Task: estimate the LDA result for P substituting for C in Ti2AlC MAX phase (P63/mmc) (1 in 8) (remark: doubtful: it includes the strain energy of another functional's geometry).
Answer: substitution energy 0.90 eV

Q: What does LDA give for S on the C site in TiHf₂CN₂ (P3m1) (1 of 4 replaced) (remark: doubtful: it includes the strain energy of another functional's geometry)?
A: The substitution energy is -0.02 eV.

Q: What does PBEsol give for Bi substituting for Tl in Zr3Tl (Pm-3n) (1 in 8)?
A: The substitution energy is -0.19 eV.

Q: What does revPBE give for Hg on the Al site (next to 8 Al, 1 Nb and 3 Ta) in Al₆NbTa (C2/m) (1 of 18 replaced) (remark: doubtful: it includes the strain energy of another functional's geometry)?
A: The substitution energy is 0.75 eV.

Task: estimate the PET-OMat-S (machine-learned potential) result for Sb on the Si site (site 2 of 2) in α-Si₃N₄ (P31c) (1 of 12 replaced).
Answer: substitution energy 6.34 eV

Task: estimate the LDA result for Ga on the Hg site (site 2 of 3) in Hg₃Cd₃S₅Se (P3m1) (1 of 9 replaced) (remark: doubtful: it includes the strain energy of another functional's geometry).
Answer: substitution energy -0.43 eV

Q: What does PBE give for Te on the Cl site (next to 3 Ca and 3 Sr) in Ca₂SrBaN₂Cl₂ (R3m) (1 of 8 replaced)?
A: The substitution energy is 2.96 eV.

Q: What does PET-OMat-S (machine-learned potential) give for Bi on the S site in Li₂S (Immm) (+3.6% (110) epitaxial strain, dopant fraction 1/8)?
A: The substitution energy is 4.41 eV.

Q: What does PBEsol give for Sb on the Sn site in MgAgAs-type SnAuSc (1 of 8 replaced)?
A: The substitution energy is 0.41 eV.

Task: estimate the r²SCAN result for As on the Ge site (site 1 of 3) in Ge₃Si (P-6m2) (1 of 24 replaced).
Answer: substitution energy 0.43 eV

Task: estimate the SevenNet-0 (machine-learned potential) result for K on the Sr site in RuHfSr₂O₆ (I4/m) (1 of 6 replaced).
Answer: substitution energy 2.58 eV

Task: estimate the revPBE+D3(BJ) result for Ga substituting for Zn in ZnSiN2 (R3m) (1 in 7) (remark: doubtful: it includes the strain energy of another functional's geometry).
Answer: substitution energy 0.22 eV

Task: estimate the optB88-vdW result for In on the Si site (site 2 of 2) in ScSi₂NbO₈ (I-4m2) (1 of 6 replaced) (remark: doubtful: it includes the strain energy of another functional's geometry).
Answer: substitution energy 7.72 eV

Q: What does LDA give for C substituting for N in Mg4HfN4 (P-43m) (1 in 16) (remark: doubtful: it includes the strain energy of another functional's geometry)?
A: The substitution energy is 4.67 eV.

Q: What does MACE-MPA-0 (machine-learned potential) give for Mn substituting for Cu in Cu (Fm-3m) (1 in 27)?
A: The substitution energy is 0.30 eV.

Q: What does PBEsol give for As on the Se site (site 1 of 3) in Zn₆S₂Se₃Te (P3m1) (1 of 9 replaced)?
A: The substitution energy is 1.78 eV.

Q: What does r²SCAN give for Si substituting for Ga in CuGaSe2 (P-4m2) (1 in 8)?
A: The substitution energy is 2.00 eV.

Task: estimate the r²SCAN+D3(BJ) result for Bi on the Mo site (next to 6 S) in MoSSe (P-6m2) (1 of 8 replaced).
Answer: substitution energy 5.54 eV

Task: estimate the PBE result for Ta substituting for V in VCoSi (I-4m2) (under -1% of biaxial strain in the (001) plane (on the ordered crystal's own axes), 1 in 8) (remark: doubtful: it includes the strain energy of another functional's geometry).
Answer: substitution energy 0.14 eV

Q: What does r²SCAN give for As on the Ge site (3-fold site) in SnSi₂CGe₂ (P3m1) ((0001) biaxial strain ε_∥ = -2% (ordered-cell indexing), 1 of 8 sublattice sites)?
A: The substitution energy is 0.38 eV.

Task: estimate the PET-OMat-S (machine-learned potential) result for Si on the Al site (site 2 of 3) in GaAl₃Be₂O₈ (Pm) (1 of 9 replaced).
Answer: substitution energy 1.52 eV

Task: estimate the r²SCAN result for Ge on the P site (next to 4 Al) in Al₄GaP₅ (I-4) (1 of 15 replaced) (remark: doubtful: it includes the strain energy of another functional's geometry).
Answer: substitution energy 2.83 eV

Q: What does PBE give for Al on the Ru site in rutile RuO₂ (1 of 8 replaced)?
A: The substitution energy is -4.22 eV.

Q: What does PET-OMat-S (machine-learned potential) give for Sb on the Si site in Ir₄SiGe₃ (R3) (1 of 4 replaced)?
A: The substitution energy is 1.39 eV.

Task: estimate the SevenNet-0 (machine-learned potential) result for Ga substituting for Si (next to 1 Ge and 3 Si) in SiGe (R3m) (under +0.5% of biaxial strain in the (0001) plane ({111} on the underlying cubic axes), 1 in 16).
Answer: substitution energy 0.15 eV

Task: estimate the rSCAN result for Pd on the Li site in ferroelectric TaLiO₃ (R3c) (1 of 8 replaced) (remark: doubtful: it includes the strain energy of another functional's geometry).
Answer: substitution energy 5.66 eV

Task: estimate the PBE result for Sb substituting for Mo in WMoSe4 (P-1) (1 in 4) (remark: doubtful: it includes the strain energy of another functional's geometry).
Answer: substitution energy 4.60 eV

Q: What does PBE+D3(BJ) give for Ti on the Hf site in SnNbHfS₆ (P3m1) (1 of 4 replaced)?
A: The substitution energy is 0.84 eV.

Task: estimate the r²SCAN result for Pb on the Al site (site 1 of 2) in Al₂GaInP₄ (R3m) (1 of 8 replaced).
Answer: substitution energy 2.70 eV

Q: What does LDA give for Ge substituting for Sn (next to 7 La and 2 Sn) in La3Sn4 (P21/m) (1 in 16) (remark: doubtful: it includes the strain energy of another functional's geometry)?
A: The substitution energy is 0.01 eV.

Task: estimate the MACE-MPA-0 (machine-learned potential) result for Nb on the Ti site in SnTiS₄ (P2/m) (1 of 4 replaced) (remark: doubtful: it includes the strain energy of another functional's geometry).
Answer: substitution energy 0.72 eV

Task: estimate the LDA result for Zn on the Al site in AlGaP₂ (R3m) (1 of 7 replaced) (remark: doubtful: it includes the strain energy of another functional's geometry).
Answer: substitution energy 1.59 eV